Crystal; Space group; System; Theory; Remark; Result
ordered W₀.₅Mo₀.₅Se₂; Pmmn, No. 59; -; optB88-vdW; -; ΔH_f -0.6 eV atom⁻¹
Ga₉NbTaZr; Cm, No. 8; -; GGA-PBE; -; computed energy band gap 0.0 eV
GaIn₂P₃; I4̄m2, No. 119; -; GGA-PBE; -; "a-axis lattice constant 4.100 Å; unit cell dimension c 17.49 Å; density ρ 4.432 g/cm^3; nearest-neighbor distance averaged over all atoms 2.493 Å; shortest interatomic distance 2.430 Å"
ordered Ge₁.₅Si₁.₅N₄; C2, No. 5; neutral vacancy on the Ge sublattice (VGe) (site 2 of 2), 28-site supercell, all Δμ = 0 relative to the elemental phases; optB88-vdW; doubtful: it includes the strain energy of another functional's geometry; energy of formation 7.3 eV
AsNbSi(100) slab; P4/nmm, No. 129; thickness t = 8.7 Å; MACE-MPA-0 (machine-learned potential); -; surface formation energy 1.9 J m-2
ordered ScSbS₁.₅Te₁.₅; -; 2D slab; r²SCAN; -; computed energy band gap 1.0 eV
ordered In₀.₅Ga₀.₅N(100) slab; Pmn2₁, No. 31; thickness t = 5.0 Å; GGA-PBEsol; -; surface formation energy 1.6 J m-2
PtHgPb4; I422; (100) surface, 11.3 Å film; r²SCAN; -; computed energy band gap 0.0 eV
CNNaO; R3m, No. 160; neutral vacancy on the N sublattice (VN), 32-site supercell, all Δμ = 0 relative to the elemental phases; GGA-PBE; -; energy of formation 3.4 eV
w-BN(112̄0) slab; P6₃mc, No. 186; thickness t = 5.1 Å; GGA-PBE; -; ionization energy 6.6 eV
AlCdInO₄; R3m, No. 160; -; DFT-LDA; -; "computed largest gap near E_F 0.836 eV; computed E_LUMO − E_HOMO 0.836 eV"
AgCl; -; (110) surface slab, ca. 10 Å thick, outermost silver exchanged for gold; PBE+D3(BJ); doubtful; electronic DOS in a window of about ±0.2 eV centered on the Fermi energy 0.130 states/eV per atom
alpha-quartz BeF₂(0001) slab; -; thickness t = 8.7 Å; r²SCAN; -; surface formation energy 1.0 J m-2
Sc2Sb2SeTe5; Cm; Si substituting for Sc (next to 1 Sb, 1 Sc and 7 Te), 1 in 6; GGA-PBEsol; -; "a-axis lattice constant 14.50 Å; b-axis length 3.977 Å; unit cell dimension c 9.974 Å; mean distance between the dopant and its 9 nearest neighbours 3.256 Å; relative variation of the volume per atom 6.159 %"
CaPd5; P6/mmm; Sr substituting for Ca, under +1.6% of biaxial strain in the (0001) plane, 1 in 6; GGA-PBE; -; electronic DOS in a window of about ±0.4 eV centered on the Fermi energy 0.837 states/eV per atom
ordered Sn₀.₅Si₀.₂₅Ge₀.₂₅O₂; Immm, No. 71; -; HSE; doubtful: it includes the strain energy of another functional's geometry; E_mix (ref. SnSiO₄ and SnGeO₄, both Cmmm) 4.028 meV per atom